Relaxed structures from a DFT study of Ge on Zr's site next to Sr on Zr's site in ZrO2 (P21/c)

They can include metastable forms and reference structures, such as a clean host or a free molecule. Learned potentials proposed many of the starting structures, and made any amorphous part.

A periodic cell (GeO96SrZr46, charge -2), relaxed in HSE06:
144
Lattice="-4.2653 -10.3944 -5.2491 4.2653 -10.3944 5.2491 -11.1837 5.1972 5.2491" pbc="T T T"
Zr -3.358 -10.177 -3.723
O -4.93 -9.067 -2.748
O -4.429 -11.749 -2.504
O -4.457 -6.537 -2.518
O -2.607 -4.276 -1.85
O -2.606 -14.711 -1.813
O -7.751 -9.538 -1.833
O -2.6 -9.496 -1.834
Zr -6.027 -10.63 -1.532
Zr -6.043 -5.433 -1.546
Zr -3.796 -13.216 -1.096
Zr -8.94 -8.033 -1.118
Zr -3.81 -8.009 -1.103
O -2.096 -17.344 -0.831
O -7.248 -12.103 -0.79
O -2.093 -12.083 -0.755
O -7.204 -6.972 -0.819
O -12.38 -6.86 -0.768
O -2.106 -6.886 -0.79
O -5.342 -14.357 -0.158
O -0.238 -19.544 -0.133
O -0.238 -14.326 -0.11
O -10.529 -9.118 -0.136
O -5.378 -9.146 -0.128
O -0.236 -9.137 -0.097
O -5.359 -3.972 -0.117
O -0.183 -3.927 -0.136
O -10.622 -3.972 -0.018
O -4.898 -11.676 0.085
O -10.016 -6.465 0.123
O -4.904 -6.488 0.136
O -4.588 -1.514 0.432
O -3.064 -13.845 0.833
O -8.191 -8.711 0.783
O -3.049 -8.687 0.761
O -2.941 -3.602 0.758
O -13.382 -3.472 0.802
O -8.072 -3.512 0.932
Zr -1.338 -17.995 1.073
Zr -6.502 -12.775 1.097
Zr -6.497 -7.559 1.097
Zr -1.361 -7.572 1.092
Zr -11.611 -7.542 1.097
Zr -11.631 -2.38 1.092
Zr -1.318 -2.404 1.085
Zr -6.43 -2.308 1.113
Zr -1.367 -12.748 1.151
Zr -4.242 -15.404 1.536
Zr 0.9 -15.362 1.538
Zr -9.424 -10.172 1.517
Zr -4.298 -10.162 1.498
Zr 0.883 -10.182 1.548
Zr -4.239 -4.971 1.523
Zr 0.917 -4.976 1.517
Zr -9.365 -4.902 1.509
Zr -4.222 0.15 1.512
O -2.494 -16.515 1.747
O -7.815 -11.35 1.845
O -12.833 -6.083 1.849
O -7.689 -6.105 1.845
O -2.448 -0.885 1.843
O -2.55 -11.236 1.902
O -2.552 -6.13 1.863
O -7.725 -0.886 1.866
O -5.895 -14.324 2.387
O -0.661 -14.207 2.509
O -10.986 -9.052 2.507
O -0.77 -9.09 2.51
O -5.792 -8.996 2.5
O -5.762 -3.85 2.532
O -0.647 -3.882 2.487
O -5.808 1.324 2.461
O -5.502 -11.55 2.574
O -10.97 -3.837 2.551
O -5.364 -16.946 2.745
O -0.202 -6.564 2.742
O -10.538 -11.734 2.755
O -10.521 -6.523 2.77
O -5.35 -6.501 2.756
O -10.521 -1.321 2.768
O -5.399 -1.31 2.815
O -0.301 -11.601 2.87
O -3.458 -14.91 3.354
O -8.64 -14.695 3.416
O -8.655 -9.466 3.397
O -3.434 -9.472 3.384
O 1.657 -9.502 3.398
O -3.447 -4.285 3.409
O -8.635 0.935 3.419
Ge -1.853 -10.453 3.544
O -8.657 -4.312 3.463
Zr -6.872 -15.749 3.747
Zr -12.09 -10.627 3.74
Zr -6.978 -10.597 3.713
Zr -12.078 -5.408 3.733
Zr -6.936 -5.406 3.721
Zr -1.767 -5.433 3.721
Zr -12.1 -0.197 3.715
Zr -6.956 -0.216 3.734
Zr -9.843 -13.215 4.148
Sr -4.536 -13.028 4.086
Zr 0.431 -8.069 4.15
Zr -4.682 -8.002 4.137
Zr 0.418 -13.164 4.195
Zr -9.861 -8.008 4.157
Zr -9.857 -2.811 4.164
Zr -4.695 -2.83 4.156
Zr -9.812 2.408 4.157
O -8.167 -12.092 4.454
O 2.198 -12.111 4.454
O -2.542 -11.788 4.527
O -8.148 -6.884 4.465
O -2.987 -6.888 4.48
O -8.159 -1.691 4.479
O -1.094 -9.391 4.987
O -6.275 -9.057 5.092
O -6.282 -3.924 5.134
O -10.964 -11.661 5.366
O -5.942 -11.518 5.417
O -10.96 -6.474 5.429
O -0.667 -6.546 5.373
O -5.803 -6.442 5.366
O -10.969 -1.257 5.38
O -5.834 -1.264 5.385
O -10.931 3.934 5.367
O -9.073 -8.699 6.022
O -3.942 -8.698 6.019
O 1.182 -8.706 6.024
O -3.945 -3.516 6.022
O -9.11 -3.478 6.07
O -9.063 1.721 6.052
Zr -7.373 -7.574 6.33
Zr -2.261 -7.579 6.373
Zr -7.385 -2.382 6.358
Zr -5.154 -10.158 6.776
Zr -5.128 -4.981 6.785
O -8.592 -11.284 7.091
O -8.601 -6.105 7.086
O -3.451 -6.138 7.108
O -8.57 -0.878 7.079
O -6.707 -9.046 7.741
O -6.706 -3.87 7.749
O -6.254 -6.527 7.989
Zr -7.818 -5.431 8.968

A periodic cell (GeO96SrZr46, charge -4), relaxed in HSE06:
144
Lattice="-4.2653 -10.3944 -5.2491 4.2653 -10.3944 5.2491 -11.1837 5.1972 5.2491" pbc="T T T"
Zr -3.356 -10.17 -3.729
O -4.907 -9.059 -2.758
O -4.441 -11.705 -2.497
O -4.444 -6.547 -2.511
O -2.605 -14.711 -1.82
O -7.728 -9.483 -1.847
O -2.607 -9.519 -1.816
O -2.625 -4.303 -1.823
Zr -6.039 -10.615 -1.537
Zr -6.03 -5.433 -1.53
Zr -3.789 -13.2 -1.093
Zr -8.974 -8.038 -1.093
Zr -3.799 -8.015 -1.097
O -2.06 -17.325 -0.817
O -7.264 -12.081 -0.787
O -2.065 -12.13 -0.845
O -12.392 -6.933 -0.815
O -7.258 -6.918 -0.8
O -2.085 -6.907 -0.805
O -5.367 -9.126 -0.175
O -0.18 -19.529 -0.133
O -5.387 -14.293 -0.114
O -0.229 -14.339 -0.124
O -10.568 -9.129 -0.09
O -0.242 -9.129 -0.144
O -5.373 -3.974 -0.115
O -10.559 -3.941 -0.127
O -0.228 -3.943 -0.101
O -4.937 -11.678 0.099
O -10.085 -6.463 0.093
O -4.899 -6.484 0.076
O -4.783 -1.411 0.3
O -3.028 -13.903 0.779
O -8.242 -8.7 0.777
O -3.058 -8.674 0.833
O -13.348 -3.451 0.82
O -8.215 -3.523 0.804
O -2.997 -3.526 0.787
Zr -1.323 -17.986 1.083
Zr -6.511 -12.788 1.099
Zr -1.279 -12.776 1.09
Zr -11.639 -7.581 1.092
Zr -6.512 -7.572 1.081
Zr -1.329 -7.557 1.118
Zr -11.625 -2.352 1.091
Zr -6.477 -2.357 1.088
Zr -1.346 -2.378 1.095
Zr -4.217 -15.369 1.519
Zr 0.897 -15.357 1.541
Zr -9.407 -10.187 1.543
Zr -4.271 -10.203 1.505
Zr -9.426 -4.979 1.505
Zr -4.262 -4.974 1.516
Zr 0.896 -4.974 1.537
Zr -4.259 0.211 1.52
Zr 0.869 -10.19 1.564
O -2.529 -11.35 1.723
O -2.506 -16.508 1.836
O -7.743 -11.325 1.835
O -12.818 -6.052 1.791
O -7.81 -6.144 1.829
O -7.695 -0.908 1.844
O -2.506 -0.9 1.847
O -2.557 -6.1 1.855
O -5.979 -9.14 2.345
O -0.518 -8.903 2.436
O -5.83 -14.304 2.493
O -0.717 -14.308 2.512
O -10.983 -9.058 2.513
O -10.987 -3.854 2.495
O -5.83 -3.805 2.499
O -0.64 -3.812 2.51
O 0.01 -11.884 2.568
O -5.499 -6.371 2.573
O -5.824 1.3 2.603
O -5.363 -16.956 2.739
O -5.424 -11.816 2.707
O -10.526 -6.543 2.714
O -0.191 -6.451 2.747
O -10.531 -1.335 2.746
O -10.523 -11.732 2.754
O -5.372 -1.304 2.801
O -3.509 -14.762 3.438
O -3.739 -9.876 3.395
O -8.664 -9.526 3.432
O 1.684 -9.516 3.427
O -8.676 -4.306 3.409
O -3.51 -4.303 3.422
O -8.649 -14.694 3.45
O -8.709 0.821 3.508
Ge -2.112 -10.695 3.617
Zr -6.939 -15.819 3.698
Zr -12.086 -10.624 3.728
Zr -6.888 -10.581 3.717
Zr -12.069 -5.413 3.71
Zr -6.97 -5.397 3.701
Zr -1.737 -5.39 3.746
Zr -12.094 -0.199 3.724
Zr -6.949 -0.218 3.742
Zr -9.843 -8.012 4.14
Sr -4.674 -7.928 4.108
Zr -4.708 -2.807 4.137
Zr -9.822 -13.192 4.156
Zr -4.699 -13.239 4.151
Zr 0.417 -13.154 4.151
Zr 0.436 -8.036 4.176
Zr -9.861 -2.819 4.157
Zr -9.852 2.376 4.161
O -2.965 -12.252 4.435
O 2.193 -12.113 4.447
O -8.139 -6.93 4.423
O -8.116 -12.086 4.461
O -2.71 -6.868 4.538
O -8.145 -1.729 4.454
O -6.285 -3.87 5.099
O -6.413 -9.223 5.249
O -0.988 -8.984 5.345
O -10.939 -6.438 5.289
O -5.762 -11.69 5.359
O -10.931 -11.649 5.369
O -0.459 -6.39 5.381
O -5.95 -6.324 5.422
O -10.948 -1.258 5.371
O -5.828 -1.247 5.385
O -10.945 3.934 5.379
O 1.355 -8.779 6.015
O -9.08 -3.498 6.027
O -3.96 -3.485 6.041
O -9.134 -8.642 6.06
O -9.105 1.749 6.083
O -3.886 -8.695 6.271
Zr -7.378 -7.577 6.346
Zr -7.392 -2.393 6.337
Zr -2.183 -7.601 6.376
Zr -5.134 -10.145 6.777
Zr -5.152 -4.97 6.778
O -8.567 -11.255 7.072
O -8.528 -6.046 7.065
O -3.436 -6.044 7.081
O -8.564 -0.869 7.061
O -6.723 -9.035 7.805
O -6.698 -3.85 7.75
O -6.227 -6.533 8.019
Zr -7.816 -5.416 8.965

A periodic cell (GeO96SrZr46, charge -2), relaxed in DD-r2SCAN (20.6% exact exchange):
144
Lattice="-4.2734 -10.3983 -5.2344 4.2734 -10.3983 5.2344 -11.1317 5.1992 5.2344" pbc="T T T"
Zr -3.369 -10.185 -3.712
O -4.939 -9.068 -2.733
O -4.426 -11.756 -2.502
O -4.454 -6.542 -2.515
O -2.632 -14.743 -1.781
O -7.76 -9.567 -1.805
O -2.622 -9.522 -1.807
O -2.631 -4.302 -1.825
Zr -6.021 -10.629 -1.527
Zr -6.035 -5.427 -1.538
Zr -3.796 -13.214 -1.09
Zr -8.925 -8.03 -1.113
Zr -3.81 -8.007 -1.101
O -2.081 -17.377 -0.849
O -7.218 -12.132 -0.808
O -2.08 -12.11 -0.768
O -7.169 -7.006 -0.842
O -12.338 -6.886 -0.784
O -2.092 -6.912 -0.806
O -0.25 -19.552 -0.124
O -5.341 -14.361 -0.15
O -0.253 -14.332 -0.099
O -5.375 -9.151 -0.12
O -10.513 -9.123 -0.126
O -0.249 -9.143 -0.089
O -5.36 -3.968 -0.11
O -0.196 -3.93 -0.129
O -10.599 -3.976 -0.017
O -4.882 -11.675 0.079
O -9.985 -6.466 0.115
O -4.889 -6.484 0.129
O -4.571 -1.505 0.423
O -8.188 -8.688 0.803
O -3.06 -8.666 0.78
O -2.949 -3.585 0.774
O -13.36 -3.453 0.819
O -3.081 -13.82 0.863
O -8.07 -3.486 0.951
Zr -1.336 -18.004 1.072
Zr -6.481 -12.785 1.095
Zr -11.579 -7.55 1.094
Zr -6.478 -7.569 1.093
Zr -1.357 -7.581 1.09
Zr -11.595 -2.385 1.087
Zr -1.315 -2.409 1.083
Zr -6.411 -2.309 1.109
Zr -1.362 -12.755 1.152
Zr -4.23 -15.415 1.532
Zr 0.895 -15.373 1.534
Zr -9.4 -10.18 1.516
Zr -4.283 -10.17 1.495
Zr 0.879 -10.192 1.547
Zr -4.229 -4.977 1.52
Zr 0.913 -4.983 1.514
Zr -9.341 -4.909 1.503
Zr -4.211 0.148 1.511
O -2.459 -16.479 1.713
O -7.773 -11.329 1.818
O -12.78 -6.064 1.827
O -7.647 -6.082 1.816
O -2.526 -6.109 1.839
O -7.686 -0.865 1.846
O -2.423 -0.858 1.816
O -2.521 -11.215 1.884
O -5.879 -14.327 2.389
O -0.665 -14.211 2.511
O -10.961 -9.052 2.51
O -0.779 -9.097 2.518
O -5.78 -9.003 2.5
O -0.648 -3.882 2.488
O -10.942 -3.838 2.549
O -5.749 -3.848 2.53
O -5.796 1.324 2.465
O -5.474 -11.559 2.565
O -5.337 -16.96 2.727
O -10.495 -11.74 2.743
O -0.188 -6.572 2.728
O -5.323 -6.509 2.742
O -10.476 -6.526 2.754
O -10.479 -1.324 2.755
O -5.371 -1.313 2.802
O -0.284 -11.606 2.853
O -3.47 -14.956 3.378
O -8.622 -14.725 3.425
O -8.642 -9.495 3.411
O -3.427 -9.494 3.392
O 1.643 -9.529 3.412
O -3.448 -4.311 3.421
O -8.622 0.909 3.433
Ge -1.841 -10.445 3.533
O -8.642 -4.338 3.474
Zr -6.841 -15.753 3.734
Zr -12.045 -10.625 3.733
Zr -6.944 -10.597 3.704
Zr -12.032 -5.405 3.723
Zr -6.906 -5.402 3.71
Zr -1.751 -5.429 3.711
Zr -12.056 -0.193 3.705
Zr -6.924 -0.211 3.726
Zr -9.805 -13.216 4.137
Sr -4.502 -13.033 4.069
Zr 0.439 -8.066 4.14
Zr -9.824 -8.005 4.147
Zr -4.66 -8.002 4.126
Zr -4.674 -2.825 4.147
Zr -9.775 2.413 4.146
Zr 0.427 -13.163 4.18
Zr -9.819 -2.807 4.153
O -8.114 -12.119 4.422
O 2.22 -12.139 4.42
O -8.096 -6.91 4.432
O -2.947 -6.917 4.447
O -8.107 -1.716 4.45
O -2.503 -11.8 4.493
O -1.092 -9.392 4.984
O -6.25 -9.064 5.085
O -6.257 -3.929 5.127
O -10.91 -11.664 5.346
O -5.763 -6.443 5.345
O -10.879 3.939 5.346
O -5.901 -11.523 5.396
O -10.906 -6.473 5.406
O -0.641 -6.54 5.352
O -10.916 -1.255 5.359
O -5.795 -1.264 5.366
O -9.048 -8.677 6.027
O -3.928 -8.682 6.021
O 1.175 -8.679 6.033
O -3.932 -3.494 6.026
O -9.087 -3.453 6.078
O -9.037 1.745 6.059
Zr -7.332 -7.582 6.313
Zr -2.229 -7.593 6.35
Zr -7.345 -2.389 6.343
Zr -5.12 -10.169 6.757
Zr -5.092 -4.989 6.766
O -8.536 -6.081 7.046
O -8.506 -0.853 7.041
O -8.531 -11.266 7.052
O -3.403 -6.124 7.067
O -6.672 -9.049 7.726
O -6.669 -3.87 7.735
O -6.204 -6.533 7.961
Zr -7.764 -5.427 8.945

A periodic cell (GeO96SrZr46, charge -4), relaxed in DD-r2SCAN (20.6% exact exchange):
144
Lattice="-4.2734 -10.3983 -5.2344 4.2734 -10.3983 5.2344 -11.1317 5.1992 5.2344" pbc="T T T"
Zr -3.364 -10.179 -3.718
O -4.911 -9.061 -2.741
O -4.432 -11.714 -2.495
O -4.435 -6.551 -2.507
O -2.621 -14.735 -1.794
O -7.735 -9.514 -1.816
O -2.625 -9.546 -1.788
O -2.642 -4.328 -1.796
Zr -6.029 -10.615 -1.533
Zr -6.021 -5.43 -1.522
Zr -3.787 -13.2 -1.088
Zr -8.958 -8.036 -1.089
Zr -3.796 -8.014 -1.092
O -2.053 -12.152 -0.852
O -2.043 -17.351 -0.833
O -7.231 -12.117 -0.81
O -12.343 -6.964 -0.838
O -7.225 -6.947 -0.819
O -2.068 -6.936 -0.82
O -5.363 -9.131 -0.166
O -0.189 -19.538 -0.125
O -5.382 -14.301 -0.105
O -0.24 -14.344 -0.114
O -10.548 -9.137 -0.083
O -0.253 -9.135 -0.134
O -5.367 -3.978 -0.104
O -10.54 -3.945 -0.121
O -0.237 -3.947 -0.093
O -4.92 -11.678 0.095
O -10.054 -6.463 0.089
O -4.881 -6.483 0.073
O -4.764 -1.41 0.294
O -3.038 -13.879 0.804
O -8.238 -8.675 0.799
O -8.211 -3.491 0.822
O -3.004 -3.504 0.814
O -13.327 -3.43 0.838
O -3.07 -8.656 0.863
Zr -1.314 -17.996 1.082
Zr -6.492 -12.802 1.095
Zr -1.276 -12.781 1.095
Zr -11.604 -7.589 1.092
Zr -6.492 -7.578 1.079
Zr -1.322 -7.565 1.12
Zr -11.591 -2.358 1.089
Zr -6.455 -2.362 1.084
Zr -1.337 -2.384 1.095
Zr -4.203 -15.379 1.521
Zr 0.897 -15.366 1.538
Zr -9.379 -10.195 1.539
Zr -4.266 -10.212 1.502
Zr -9.399 -4.982 1.501
Zr -4.246 -4.982 1.514
Zr 0.896 -4.98 1.533
Zr -4.244 0.206 1.517
Zr 0.866 -10.197 1.567
O -2.505 -11.32 1.719
O -2.475 -16.485 1.812
O -7.701 -11.303 1.805
O -7.766 -6.116 1.8
O -2.525 -6.074 1.829
O -12.76 -6.03 1.768
O -7.652 -0.881 1.813
O -2.475 -0.876 1.822
O -5.963 -9.138 2.345
O -0.511 -8.899 2.436
O -5.814 -14.309 2.495
O -0.713 -14.308 2.514
O -10.952 -9.057 2.514
O -10.959 -3.851 2.496
O -5.815 -3.805 2.499
O -0.639 -3.814 2.512
O 0.016 -11.888 2.567
O -5.472 -6.379 2.564
O -5.809 1.303 2.601
O -5.332 -16.966 2.729
O -5.404 -11.832 2.688
O -10.479 -11.739 2.74
O -10.481 -6.546 2.705
O -0.172 -6.452 2.736
O -10.486 -1.336 2.732
O -5.345 -1.309 2.787
O -3.775 -9.934 3.423
O -8.645 -9.553 3.444
O 1.674 -9.542 3.442
O -8.661 -4.332 3.42
O -3.514 -4.344 3.447
O -3.509 -14.795 3.456
O -8.633 -14.729 3.463
O -8.693 0.793 3.52
Ge -2.133 -10.701 3.616
Zr -6.907 -15.82 3.688
Zr -12.038 -10.622 3.72
Zr -6.853 -10.58 3.707
Zr -12.022 -5.409 3.705
Zr -6.936 -5.394 3.692
Zr -1.721 -5.393 3.739
Zr -12.047 -0.196 3.717
Zr -6.919 -0.214 3.732
Zr -9.783 -13.193 4.144
Zr -4.677 -13.24 4.137
Zr 0.428 -13.153 4.143
Zr -9.802 -8.011 4.13
Sr -4.641 -7.931 4.092
Zr -9.821 -2.816 4.147
Zr -4.685 -2.804 4.128
Zr -9.81 2.381 4.147
Zr 0.444 -8.033 4.166
O -2.916 -12.289 4.388
O -8.062 -12.115 4.427
O 2.219 -12.143 4.417
O -8.085 -6.954 4.391
O -8.089 -1.755 4.42
O -2.642 -6.933 4.483
O -6.259 -3.876 5.093
O -6.382 -9.228 5.237
O -5.722 -11.692 5.338
O -10.872 -11.649 5.348
O -0.961 -8.989 5.344
O -10.887 -6.439 5.277
O -0.433 -6.385 5.366
O -5.907 -6.326 5.399
O -10.892 -1.256 5.352
O -5.787 -1.248 5.363
O -10.886 3.938 5.357
O 1.362 -8.758 6.024
O -9.05 -3.476 6.031
O -9.1 -8.625 6.062
O -3.952 -3.457 6.05
O -9.076 1.776 6.086
O -3.88 -8.664 6.28
Zr -7.334 -7.583 6.328
Zr -7.349 -2.398 6.321
Zr -2.156 -7.611 6.36
Zr -5.1 -10.154 6.756
Zr -5.117 -4.978 6.758
O -8.503 -11.238 7.036
O -8.469 -6.029 7.031
O -3.377 -6.015 7.028
O -8.497 -0.843 7.021
O -6.659 -3.85 7.736
O -6.684 -9.037 7.788
O -6.174 -6.538 7.989
Zr -7.761 -5.414 8.942

A periodic cell (GeO96SrZr46, charge -2), relaxed in r2SCAN:
144
Lattice="-4.2817 -10.4501 -5.2588 4.2817 -10.4501 5.2588 -11.1779 5.2251 5.2588" pbc="T T T"
Zr -3.378 -10.231 -3.731
O -4.956 -9.112 -2.746
O -4.434 -11.816 -2.513
O -4.463 -6.576 -2.526
O -2.638 -14.819 -1.785
O -7.785 -9.618 -1.809
O -2.629 -9.573 -1.811
O -2.639 -4.328 -1.826
Zr -6.039 -10.687 -1.533
Zr -6.053 -5.458 -1.544
Zr -3.81 -13.285 -1.098
Zr -8.958 -8.075 -1.121
Zr -3.824 -8.052 -1.107
O -2.085 -17.466 -0.857
O -7.193 -7.044 -0.851
O -7.242 -12.198 -0.818
O -2.086 -12.175 -0.777
O -2.097 -6.951 -0.816
O -12.38 -6.923 -0.793
O -5.363 -14.433 -0.151
O -0.253 -19.65 -0.125
O -0.257 -14.404 -0.1
O -10.554 -9.169 -0.128
O -5.399 -9.197 -0.123
O -0.253 -9.189 -0.09
O -5.382 -3.989 -0.111
O -0.2 -3.951 -0.131
O -10.64 -3.995 -0.018
O -4.897 -11.733 0.081
O -10.017 -6.496 0.116
O -4.903 -6.515 0.13
O -4.587 -1.508 0.421
O -8.219 -8.727 0.811
O -3.073 -8.706 0.789
O -2.962 -3.596 0.787
O -13.408 -3.467 0.828
O -3.093 -13.886 0.871
O -8.101 -3.5 0.959
Zr -1.338 -18.09 1.08
Zr -6.504 -12.845 1.101
Zr -11.619 -7.583 1.101
Zr -6.502 -7.6 1.099
Zr -1.361 -7.614 1.097
Zr -11.636 -2.393 1.095
Zr -1.317 -2.416 1.09
Zr -6.434 -2.315 1.116
Zr -1.366 -12.816 1.158
Zr -4.248 -15.488 1.537
Zr 0.895 -15.446 1.54
Zr -9.437 -10.226 1.52
Zr -4.306 -10.217 1.498
Zr -4.249 -4.998 1.526
Zr 0.913 -5.003 1.519
Zr -9.378 -4.929 1.51
Zr -4.229 0.152 1.515
Zr 0.88 -10.238 1.552
O -2.469 -16.556 1.715
O -7.803 -11.382 1.82
O -12.827 -6.09 1.831
O -7.677 -6.109 1.821
O -2.536 -6.135 1.842
O -2.431 -0.858 1.819
O -2.536 -11.27 1.887
O -7.715 -0.866 1.852
O -5.907 -14.396 2.4
O -0.674 -14.28 2.523
O -11.007 -9.096 2.521
O -0.784 -9.138 2.529
O -5.81 -9.046 2.51
O -5.776 -3.867 2.541
O -0.656 -3.901 2.499
O -5.823 1.331 2.476
O -5.495 -11.617 2.579
O -10.988 -3.856 2.559
O -5.356 -17.044 2.741
O -0.188 -6.604 2.742
O -10.532 -11.799 2.757
O -10.513 -6.559 2.768
O -5.342 -6.542 2.756
O -10.517 -1.332 2.768
O -5.39 -1.32 2.816
O -0.285 -11.666 2.866
O -3.488 -15.034 3.398
O -8.657 -14.802 3.446
O 1.645 -9.581 3.433
O -8.678 -9.546 3.432
O -3.452 -9.545 3.411
O -3.466 -4.339 3.444
O -8.677 -4.361 3.494
O -8.658 0.91 3.454
Ge -1.853 -10.501 3.551
Zr -6.973 -10.653 3.722
Zr -1.759 -5.461 3.73
Zr -12.078 -5.437 3.743
Zr -6.934 -5.434 3.73
Zr -12.101 -0.198 3.725
Zr -6.952 -0.217 3.746
Zr -6.868 -15.835 3.754
Zr -12.09 -10.682 3.752
Sr -4.528 -13.104 4.088
Zr -4.685 -8.045 4.143
Zr -9.847 -13.287 4.154
Zr 0.42 -13.232 4.198
Zr 0.436 -8.109 4.158
Zr -9.867 -8.05 4.164
Zr -9.861 -2.825 4.171
Zr -4.697 -2.844 4.164
Zr -9.817 2.42 4.164
O -8.147 -12.184 4.437
O 2.223 -12.204 4.436
O -8.13 -6.948 4.447
O -2.526 -11.867 4.512
O -2.962 -6.956 4.462
O -8.141 -1.728 4.466
O -1.103 -9.436 5.012
O -6.283 -9.111 5.108
O -6.29 -3.95 5.15
O -10.951 -11.721 5.372
O -5.924 -11.582 5.422
O -0.646 -6.571 5.378
O -10.948 -6.505 5.432
O -5.787 -6.475 5.371
O -10.958 -1.26 5.385
O -5.82 -1.269 5.391
O -10.92 3.96 5.372
O -9.089 -8.716 6.061
O -3.949 -8.722 6.054
O 1.173 -8.718 6.066
O -9.126 -3.467 6.111
O -3.955 -3.507 6.06
O -9.078 1.757 6.092
Zr -7.364 -7.616 6.345
Zr -2.243 -7.626 6.381
Zr -7.377 -2.396 6.375
Zr -5.149 -10.214 6.787
Zr -5.121 -5.01 6.795
O -8.569 -11.318 7.079
O -8.575 -6.108 7.073
O -3.423 -6.15 7.094
O -8.544 -0.854 7.069
O -6.709 -9.093 7.761
O -6.706 -3.889 7.77
O -6.232 -6.566 7.999
Zr -7.801 -5.459 8.989

A periodic cell (GeO96SrZr46, charge -4), relaxed in r2SCAN:
144
Lattice="-4.2817 -10.4501 -5.2588 4.2817 -10.4501 5.2588 -11.1779 5.2251 5.2588" pbc="T T T"
Zr -3.373 -10.226 -3.737
O -4.929 -9.105 -2.754
O -4.442 -11.774 -2.506
O -4.445 -6.584 -2.518
O -2.629 -14.814 -1.797
O -7.762 -9.567 -1.818
O -2.633 -9.598 -1.792
O -2.65 -4.352 -1.798
Zr -6.046 -10.672 -1.536
Zr -6.038 -5.461 -1.527
Zr -3.801 -13.271 -1.095
Zr -8.989 -8.081 -1.096
Zr -3.81 -8.058 -1.1
O -2.056 -12.219 -0.865
O -2.05 -17.442 -0.841
O -7.254 -12.182 -0.82
O -12.386 -7.001 -0.847
O -7.248 -6.987 -0.828
O -2.073 -6.975 -0.829
O -5.386 -9.177 -0.166
O -0.195 -19.636 -0.126
O -5.404 -14.375 -0.106
O -0.243 -14.418 -0.115
O -10.589 -9.183 -0.086
O -0.256 -9.182 -0.133
O -10.581 -3.965 -0.122
O -5.389 -3.998 -0.105
O -0.242 -3.967 -0.094
O -4.933 -11.736 0.097
O -10.086 -6.494 0.09
O -4.894 -6.515 0.075
O -4.781 -1.412 0.29
O -3.049 -13.945 0.812
O -8.27 -8.714 0.808
O -8.242 -3.505 0.832
O -3.018 -3.515 0.825
O -13.376 -3.444 0.847
O -3.082 -8.694 0.867
Zr -1.32 -18.08 1.09
Zr -6.513 -12.86 1.102
Zr -1.279 -12.842 1.1
Zr -11.645 -7.622 1.099
Zr -6.514 -7.613 1.086
Zr -1.329 -7.599 1.126
Zr -11.632 -2.365 1.096
Zr -6.48 -2.369 1.091
Zr -1.342 -2.391 1.103
Zr -4.222 -15.45 1.526
Zr 0.896 -15.439 1.543
Zr -4.279 -10.257 1.51
Zr -9.416 -10.241 1.544
Zr -9.437 -5.003 1.506
Zr -4.266 -5.003 1.519
Zr 0.895 -5.001 1.538
Zr -4.264 0.209 1.522
Zr 0.863 -10.244 1.57
O -2.509 -11.37 1.711
O -2.485 -16.562 1.816
O -7.728 -11.355 1.807
O -12.807 -6.057 1.771
O -7.795 -6.143 1.803
O -2.535 -6.1 1.832
O -7.681 -0.882 1.819
O -2.485 -0.873 1.824
O -5.989 -9.181 2.359
O -5.841 -14.379 2.506
O -0.722 -14.376 2.526
O -10.998 -9.102 2.524
O -0.531 -8.953 2.452
O -11.005 -3.869 2.508
O -5.843 -3.824 2.51
O -0.648 -3.834 2.523
O 0.013 -11.942 2.584
O -5.491 -6.411 2.579
O -5.836 1.309 2.608
O -5.351 -17.052 2.742
O -5.419 -11.887 2.704
O -10.518 -6.58 2.718
O -0.173 -6.49 2.75
O -10.522 -1.344 2.746
O -10.516 -11.798 2.753
O -5.363 -1.317 2.799
O -3.773 -9.969 3.436
O -8.697 -4.357 3.442
O -3.526 -14.873 3.477
O -8.669 -14.807 3.484
O -8.68 -9.605 3.464
O 1.671 -9.593 3.464
O -3.531 -4.37 3.468
O -8.727 0.796 3.54
Ge -2.124 -10.753 3.631
Zr -6.934 -15.903 3.707
Zr -12.084 -10.68 3.739
Zr -6.881 -10.637 3.726
Zr -12.068 -5.441 3.724
Zr -6.965 -5.424 3.711
Zr -12.093 -0.202 3.736
Zr -1.729 -5.424 3.758
Zr -6.946 -0.22 3.752
Zr -9.844 -8.056 4.147
Sr -4.669 -7.973 4.114
Zr -4.708 -2.824 4.144
Zr -9.825 -13.264 4.162
Zr -4.699 -13.309 4.156
Zr 0.421 -13.224 4.16
Zr 0.437 -8.076 4.184
Zr -9.864 -2.834 4.165
Zr -9.853 2.389 4.165
O -2.932 -12.351 4.409
O -8.097 -12.179 4.442
O 2.221 -12.208 4.433
O -8.118 -6.993 4.407
O -8.124 -1.768 4.435
O -2.659 -6.971 4.5
O -6.29 -3.896 5.116
O -6.415 -9.274 5.261
O -10.926 -6.471 5.303
O -10.914 -11.707 5.374
O -5.747 -11.748 5.364
O -0.984 -9.044 5.356
O -5.932 -6.358 5.426
O -0.438 -6.419 5.393
O -10.934 -1.263 5.378
O -5.811 -1.253 5.388
O -10.929 3.959 5.383
O 1.35 -8.792 6.06
O -9.141 -8.665 6.095
O -9.091 -3.489 6.066
O -3.973 -3.47 6.083
O -9.116 1.787 6.119
O -3.902 -8.706 6.313
Zr -7.367 -7.616 6.362
Zr -2.171 -7.646 6.391
Zr -7.381 -2.406 6.353
Zr -5.13 -10.201 6.788
Zr -5.145 -4.998 6.788
O -8.536 -0.844 7.049
O -8.541 -11.29 7.064
O -8.51 -6.057 7.059
O -3.399 -6.044 7.056
O -6.722 -9.082 7.824
O -6.697 -3.869 7.771
O -6.205 -6.571 8.027
Zr -7.8 -5.446 8.985
